Computed values

formula	case	functional	remark	0 K bond dissociation energy [eV]
Cl atom loss from gaseous FeOCl to form FeO	-	r²SCAN-D4//ωB97X-D3(BJ)	not checked against measurements; the double hybrid and the other functionals disagree; a ground state's spin is unsure	4.03
the gas-phase dissociation Ga(OEt) → Ga + OEt	-	ωB97M-V//ωB97X-D3(BJ)	not checked against measurements; a structure keeps a stray imaginary mode	3.98
bond scission in a free P(SH)₃ molecule to form P(SH)₂ and SH	-	CCSD(T)//ωB97X-D3(BJ)	not checked against measurements	2.56
bond scission in a free Rh(CO)(PF₃) molecule to form Rh(PF₃) and CO	-	ωB97M-V//ωB97X-D3(BJ)	not checked against measurements	1.21
the gas-phase dissociation HfCl3(OSiMe3) → HfCl2(OSiMe3) + Cl	-	r²SCAN-D4//ωB97X-D3(BJ)	not checked against measurements	5.31
the gas-phase dissociation WSCl2 → WCl2 + S	-	PBE0-D3(BJ)//ωB97X-D3(BJ)	not checked against measurements; a ground state's spin is unsure	5.51
gas-phase dissociation SnH3(OMe) → SnH3 + OCH3	-	r²SCAN-D4//ωB97X-D3(BJ)	not checked against measurements	3.02
Cl atom loss from gaseous WH₂Cl₂ to form WH₂Cl	-	PBE0-D3(BJ)//ωB97X-D3(BJ)	not checked against measurements	4.44
the gas-phase dissociation ZrCp(NH2)2 → ZrCp(NH2) + NH2	-	PBE0-D3(BJ)//ωB97X-D3(BJ)	not checked against measurements	4.20
gas-phase dissociation Mo(cod)(CO)3 → Mo(CO)3 + cod	cod: 1,5-cyclooctadiene	B2GP-PLYP-D3(BJ)//ωB97X-D3(BJ)	not checked against measurements	2.57
gas-phase dissociation Hf(OMe)4(OH2) → Hf(OMe)4 + H2O	-	r²SCAN-D4//ωB97X-D3(BJ)	not checked against measurements	0.45
the gas-phase dissociation RuO → Ru + O	-	r²SCAN-D4//ωB97X-D3(BJ)	not checked against measurements; an atom's spin-orbit lowering may be too small	5.24
the gas-phase dissociation TaO2I → TaO2 + I	-	ωB97M-V//ωB97X-D3(BJ)	not checked against measurements	3.17
bond scission in a free Rh(SiH₃)(CO)₂ molecule to form Rh(CO)₂ and SiH₃	-	PBE0-D3(BJ)//ωB97X-D3(BJ)	not checked against measurements	2.78
F atom loss from gaseous AlFI₂ to form AlI₂	-	B2GP-PLYP-D3(BJ)//ωB97X-D3(BJ)	not checked against measurements	6.38
Cl atom loss from gaseous AsOCl to form AsO	-	CCSD(T)//ωB97X-D3(BJ)	not checked against measurements	3.38